Computed values

compound, space group, system, method, remark, result
Zn2Cd2SnTe5, R3m, -, SCAN, doubtful: it includes the strain energy of another functional's geometry, formation energy -0.3 eV/atom
Al3InS4, P6_3mc, -, r2SCAN+D3(BJ), -, volume 23 Å³/atom
MoNb4, I4/m, under biaxial strain of -1% in the (001) plane, DFT-HSE06, -, density of states within about 0.2 eV of the Fermi level 0.985 states/eV per atom
Eu2O2Se, P-3m1, -, SevenNet-l3i5 (machine-learned potential), -, volume 19 Å³/atom
CsNaMg2SbAs, Imm2, -, optPBE-vdW, -, mean electron effective mass 0.13 m_e
Al2MoTi5C4, P3m1, -, SevenNet-l3i5 (machine-learned potential), -, volume 13 Å³/atom
ZnRu2V, P4/mmm, -, HSE03, -, lowest optical phonon at the zone centre (negative if imaginary) 101.6 cm⁻¹
KCs2Cl3, P-3m1, -, HSE03, -, computed smallest direct gap 5.898 eV